DFT results

When tetragonal barium strontium niobium oxide BaSrNb2O6 (I4/mmm) is calculated with LAK, the average DOS within approximately ±0.4 eV of the Fermi level is 0.246 states/eV per atom.

When a neutral missing Cd atom in tetragonal sodium cadmium arsenide Na5Cd2As3 (I4/mmm) (simulation box of 30 atoms) is calculated with r2SCAN, the average DOS within approximately ±0.4 eV of the Fermi level is 0.425 states/eV per atom.

When neutral antisite W on the Ti sublattice in rhombohedral titanium tungsten boride TiW2B6 (R-3m) (simulation box of 36 atoms) is calculated with r2SCAN+SOC, the average DOS within approximately ±0.4 eV of the Fermi level is 0.368 states/eV per atom.

When neutral antisite Ti on the Ta sublattice in orthorhombic tantalum titanium silicide TaTi3Si4 (Pmmm) (simulation box of 32 atoms) is calculated with PBEsol, the average DOS within approximately ±0.4 eV of the Fermi level is 0.600 states/eV per atom.

When Se substituting for As in orthorhombic AsNb2P (Imm2) (20% Se doping) is calculated with revPBE, the average DOS within approximately ±0.4 eV of the Fermi level is 0.276 states/eV per atom.

When tetragonal As2Li2Mg3Se (P4/mmm) is calculated with r2SCAN, the average DOS within approximately ±0.4 eV of the Fermi level is 0.178 states/eV per atom.

When a neutral missing Sc atom in hexagonal scandium ruthenium phosphide ScRuP (P-62m) (simulation box of 27 atoms) is calculated with LDA, the average DOS within approximately ±0.4 eV of the Fermi level is 0.365 states/eV per atom.

When tetragonal intermetallic Ti4TaNbRu6 (I4mm) is calculated with PBE, the average DOS within approximately ±0.4 eV of the Fermi level is 0.646 states/eV per atom.

When Cd substituting for In (site 1 of 2) in tetragonal intermetallic MgIn3 (I4/mmm) (site fraction 1/27) is calculated with LDA, the average DOS within approximately ±0.4 eV of the Fermi level is 0.449 states/eV per atom.

We ran r2SCAN on B2 MoTa and found that its average DOS within approximately ±0.4 eV of the Fermi level is 0.654 states/eV per atom, its orientationally averaged unscreened plasma frequency is 8.189 eV and its mean ρ0 × λ over crystal directions is 6.819 10⁻¹⁶ Ω m².

We ran r2SCAN on Rb substituting for Ba in cubic intermetallic BaRh2 (Fd-3m) (site fraction 1/8) and found that its average DOS within approximately ±0.4 eV of the Fermi level is 1.275 states/eV per atom.

When neutral antisite S on the Mo sublattice (site 1 of 2) in trigonal titanium molybdenum platinum sulfide TiMo2PtS8 (P3m1) (simulation box of 36 atoms) is calculated with PBE+D3(BJ), the average DOS within approximately ±0.4 eV of the Fermi level is 0.408 states/eV per atom.

We ran PBEsol on neutral antisite Ni on the Si sublattice (4-fold site) in rhombohedral cobalt nickel silicide CoNiSi4 (R-3m) (simulation box of 24 atoms) and found that its average DOS within approximately ±0.4 eV of the Fermi level is 0.370 states/eV per atom.

We ran LDA on Zr substituting for Sc in Sc2BC2 (I4/mmm) (1 in 10) and found that its average DOS within approximately ±0.4 eV of the Fermi level is 0.351 states/eV per atom.

When Al substituting for Si (site 2 of 4) in monoclinic titanium platinum silicide Ti3PtSi4 (Pm) (25% Al doping) is calculated with PBE, the average DOS within approximately ±0.4 eV of the Fermi level is 0.582 states/eV per atom.

We ran PBEsol on Mn substituting for Ni in CrB-type NiZr (25% Mn doping) and found that its average DOS within approximately ±0.4 eV of the Fermi level is 0.994 states/eV per atom.

When a neutral N interstitial in ε-Ti2N (P42/mnm) (24-atom cell) is calculated with PBE, the average DOS within approximately ±0.4 eV of the Fermi level is 0.482 states/eV per atom.

We ran r2SCAN on Cr substituting for Fe in MnFeNi (P3m1) (25% Cr) and found that its average DOS within approximately ±0.4 eV of the Fermi level is 1.198 states/eV per atom.

When ThCr2Si2-type Ir2Si2Y is calculated with LDA, the average DOS within approximately ±0.4 eV of the Fermi level is 0.322 states/eV per atom.

When tetragonal intermetallic NiIn2 (I4/mcm) is calculated with LDA, the average DOS within approximately ±0.4 eV of the Fermi level is 0.520 states/eV per atom.

When face-centered cubic palladium is calculated with PW91 (remark: doubtful), the average DOS within approximately ±0.4 eV of the Fermi level is 1.673 states/eV per atom.

We ran PBE on a neutral C vacancy (site 1 of 3) in Ta3Nb2C5 (C2/m) (30-atom cell) and found that its average DOS within approximately ±0.4 eV of the Fermi level is 0.342 states/eV per atom.

When neutral H at an interstitial site in orthorhombic tungsten titanium iridium oxide WTiIr2O8 (Immm) (simulation box of 24 atoms) is calculated with PBE, the average DOS within approximately ±0.4 eV of the Fermi level is 0.279 states/eV per atom.

We ran r2SCAN on a neutral missing Ni atom in hexagonal manganese nickel phosphide MnNiP (P-62m) (simulation box of 27 atoms) and found that its average DOS within approximately ±0.4 eV of the Fermi level is 0.582 states/eV per atom, its spin polarization P close to the Fermi level is -24.73 %, its total spin magnetic moment of the cell is 25.1 Bohr magnetons and its largest on-site spin moment is 2.999 Bohr magnetons.

When O substituting for N (next to 3 Ti and 3 W) in trigonal titanium tantalum tungsten nitride Ti2TaWN4 (P3m1) (site fraction 1/16) is calculated with revPBE+U, the average DOS within approximately ±0.4 eV of the Fermi level is 0.383 states/eV per atom.

We ran LAK on TaNbCN (P3m1) and found that its average DOS within approximately ±0.4 eV of the Fermi level is 0.378 states/eV per atom.

We ran PBE+D3(BJ) on a neutral S interstitial in 1T-titanium disulfide (biaxial ε∥ = +1.5% on (0001), 27 atoms/cell) and found that its average DOS within approximately ±0.4 eV of the Fermi level is 0.191 states/eV per atom.

We ran PBE on neutral H at an interstitial site in hexagonal hafnium zirconium nitride HfZrN2 (P-6m2) (simulation box of 36 atoms) and found that its average DOS within approximately ±0.4 eV of the Fermi level is 0.245 states/eV per atom.

When Pd substituting for Ru (site 4 of 5) in hexagonal intermetallic Ru9Rh (P-6m2) (2.78% Pd doping) is calculated with LAK, the average DOS within approximately ±0.4 eV of the Fermi level is 0.882 states/eV per atom.

When polydymite (trinickel tetrasulfide) is calculated with WC, the average DOS within approximately ±0.4 eV of the Fermi level is 0.603 states/eV per atom.

When trigonal AsIn3P2 (P-3m1) is calculated with LDA, the average DOS within approximately ±0.4 eV of the Fermi level is 0.475 states/eV per atom.

When Sn substituting for Sb in rhombohedral In2PSb (R3m) (site fraction 1/7) is calculated with LDA, the average DOS within approximately ±0.4 eV of the Fermi level is 0.156 states/eV per atom.